DFT results

[DD-PBE0 on HSE06 geometries] zircon-type hafnium(IV) silicate, H-H pair (H_i–H_i), charge -1, spin 1/2, about C2 symmetry, nucleus: H with 1 H at 1.24 Å and 1 Si at 1.58 Å, part of the defect and with the most spin, mean of 2 alike (remark: this charge is never the stable one): ¹H isotropic hyperfine coupling constant = 561 MHz, ¹H anisotropic hyperfine constant b (A∥ = a + 2b) = 8.42 MHz, integrated spin magnetization in the atom's Voronoi volume = 0.328 electrons